Calculated properties

TiCo2Al3 in P-3m1 | MACE-MPA-0 (machine-learned potential) | second-order elastic constant C44 50.94 GPa | Poisson's ratio (Voigt–Reuss–Hill average) 0.313 | longitudinal sound velocity v_l (polycrystalline) 5.823 km/s | transverse sound velocity v_t of the polycrystalline aggregate 3.036 km/s | θ_D^el 422.9 K
Sn2GeS3 in P-3m1 | PET-MAD-S 1.6 (machine-learned potential) | second-order elastic constant C44 48.98 GPa | Poisson's ratio (Voigt–Reuss–Hill average) 0.261 | longitudinal sound velocity v_l (polycrystalline) 4.509 km/s | transverse sound velocity v_t of the polycrystalline aggregate 2.563 km/s | θ_D^el 298.0 K
ordered KCd0.5Zn0.5Bi in P-6m2 | DFT-PBEsol (remark: doubtful) | second-order elastic constant C44 9.01 GPa | Poisson's ratio (Voigt–Reuss–Hill average) 0.236 | longitudinal sound velocity v_l (polycrystalline) 2.721 km/s | transverse sound velocity v_t of the polycrystalline aggregate 1.600 km/s | θ_D^el 161.8 K
Mn2CoPd in P4/mmm | SevenNet-l3i5 (machine-learned potential) | second-order elastic constant C44 85.33 GPa | Poisson's ratio (Voigt–Reuss–Hill average) 0.332 | longitudinal sound velocity v_l (polycrystalline) 5.388 km/s | transverse sound velocity v_t of the polycrystalline aggregate 2.700 km/s | θ_D^el 378.6 K
Ga4P2AsSb in R3m | DFT-PBE | second-order elastic constant C44 34.96 GPa | Poisson's ratio (Voigt–Reuss–Hill average) 0.243 | theoretical Vickers hardness (H_v, empirical model) 5.699 GPa | longitudinal sound velocity v_l (polycrystalline) 4.864 km/s | transverse sound velocity v_t of the polycrystalline aggregate 2.836 km/s | θ_D^el 325.7 K
yttrium monosulphide in Fm-3m, on the lattice of ScS | DFT-PBEsol | second-order elastic constant C44 24.81 GPa | Poisson's ratio (Voigt–Reuss–Hill average) 0.339 [experimental value: unstrained YS (NaCl type, Fm-3m): Poisson's ratio = 0.284 (polycrystal)]
LaNbInC in P6_3mc | SevenNet-0 (machine-learned potential) | second-order elastic constant C44 34.64 GPa
Hf6AlSiC4 in P-6m2 | MACE-MPA-0 (machine-learned potential) | second-order elastic constant C44 124.3 GPa | Poisson's ratio (Voigt–Reuss–Hill average) 0.232 | longitudinal sound velocity v_l (polycrystalline) 5.678 km/s | transverse sound velocity v_t of the polycrystalline aggregate 3.356 km/s | θ_D^el 449.5 K
Al2NP in R3m | PBE+D3(BJ) | second-order elastic constant C44 52.36 GPa
In3P2Sb in P3m1 | PET-OMAD-S (machine-learned potential) | second-order elastic constant C44 22.77 GPa | Poisson's ratio (Voigt–Reuss–Hill average) 0.303 | theoretical Vickers hardness (H_v, empirical model) 3.661 GPa | longitudinal sound velocity v_l (polycrystalline) 4.074 km/s | transverse sound velocity v_t of the polycrystalline aggregate 2.164 km/s | θ_D^el 236.4 K
B2 AgMg in Pm-3m | DFT (r2SCAN) | second-order elastic constant C44 55.52 GPa | Poisson's ratio (Voigt–Reuss–Hill average) 0.310 | longitudinal sound velocity v_l (polycrystalline) 4.317 km/s | transverse sound velocity v_t of the polycrystalline aggregate 2.265 km/s | θ_D^el 288.2 K [experimental value: C44 = 48 GPa (B2, single crystal, 298 K)]
MgCu6Zn in P4/mmm | PET-OMAD-S (machine-learned potential) | second-order elastic constant C44 79.45 GPa | Poisson's ratio (Voigt–Reuss–Hill average) 0.315 | longitudinal sound velocity v_l (polycrystalline) 4.813 km/s | transverse sound velocity v_t of the polycrystalline aggregate 2.499 km/s | θ_D^el 361.2 K
La2AlNiO6 in P4/mmm | MACE-MPA-0 (machine-learned potential) | second-order elastic constant C44 117.0 GPa
Cs2SnGeBr6 in P4/mmm | PET-MAD-S 1.6 (machine-learned potential) | second-order elastic constant C44 8.09 GPa | Poisson's ratio (Voigt–Reuss–Hill average) 0.280 | longitudinal sound velocity v_l (polycrystalline) 2.981 km/s | transverse sound velocity v_t of the polycrystalline aggregate 1.649 km/s | θ_D^el 164.3 K
Ru3Ni2 in P4/mmm | SevenNet-0 (machine-learned potential) | second-order elastic constant C44 48.74 GPa | Poisson's ratio (Voigt–Reuss–Hill average) 0.421 | longitudinal sound velocity v_l (polycrystalline) 5.294 km/s | transverse sound velocity v_t of the polycrystalline aggregate 1.952 km/s | θ_D^el 282.3 K
ordered Hg0.5Cd0.5Se in P3m1 | DFT-PBEsol | second-order elastic constant C44 11.93 GPa | Poisson's ratio (Voigt–Reuss–Hill average) 0.375 | longitudinal sound velocity v_l (polycrystalline) 3.206 km/s | transverse sound velocity v_t of the polycrystalline aggregate 1.435 km/s | θ_D^el 157.5 K
Cu3Co2Ni3 in P-4m2 | PET-OMat-S (machine-learned potential) | second-order elastic constant C44 105.2 GPa | Poisson's ratio (Voigt–Reuss–Hill average) 0.320 | longitudinal sound velocity v_l (polycrystalline) 5.534 km/s | transverse sound velocity v_t of the polycrystalline aggregate 2.846 km/s | θ_D^el 424.6 K
Ge7C in P3m1 | PET-MAD-S 1.6 (machine-learned potential) | second-order elastic constant C44 41.26 GPa
3C-metallic silver | DFT (r2SCAN) | second-order elastic constant C44 45.42 GPa | Poisson's ratio (Voigt–Reuss–Hill average) 0.370 | longitudinal sound velocity v_l (polycrystalline) 3.734 km/s | transverse sound velocity v_t of the polycrystalline aggregate 1.696 km/s | θ_D^el 220.1 K [experimental value: C44 = 46 GPa (cubic, single crystal, 298 K), Poisson's ratio = 0.38 (298 K), longitudinal speed of sound = 3.636 km/s (298 K), transverse speed of sound = 1.59 km/s (polycrystal, 293 K), Debye temperature = 215 K (representative value)]
bismuth oxytelluride in I4/mmm | PET-MAD-S 1.6 (machine-learned potential) | second-order elastic constant C44 23.91 GPa
Ti2PtAg in P4/mmm | PET-OMat-S (machine-learned potential) | second-order elastic constant C44 74.14 GPa | Poisson's ratio (Voigt–Reuss–Hill average) 0.321 | longitudinal sound velocity v_l (polycrystalline) 4.533 km/s | transverse sound velocity v_t of the polycrystalline aggregate 2.328 km/s | θ_D^el 305.6 K
magnesium titanium trioxide in R3m | rigid-ion Morse (force field) (remark: doubtful: the cell is unstable against strain in DFT) | second-order elastic constant C44 2.31 GPa | Poisson's ratio (Voigt–Reuss–Hill average) 0.396
Na2Al2SiSb in P4mm | PET-OMat-S (machine-learned potential) | second-order elastic constant C44 13.72 GPa
Ti2Mo2C3 in R3m | PET-OMat-S (machine-learned potential) | second-order elastic constant C44 56.65 GPa | Poisson's ratio (Voigt–Reuss–Hill average) 0.314 | longitudinal sound velocity v_l (polycrystalline) 7.082 km/s | transverse sound velocity v_t of the polycrystalline aggregate 3.691 km/s | θ_D^el 545.8 K